SnSeO5 in C2/c (at 3 GPa) was studied in r2SCAN, where its unit cell dimension a equals 6.845 Å, its lattice parameter b equals 8.612 Å, its unit cell dimension c equals 7.094 Å, its D_calc equals 4.809 g/cm3, its mean NN distance equals 1.729 Å and its shortest Sn nearest-neighbour distance equals 1.926 Å.
Within HSE06, rhombohedral K2InBiI6 in R3 is found to have a unit cell dimension a of 8.624 Å, a unit cell dimension c of 22.45 Å, a D_calc of 4.007 g/cm3 and a mean NN distance of 3.217 Å.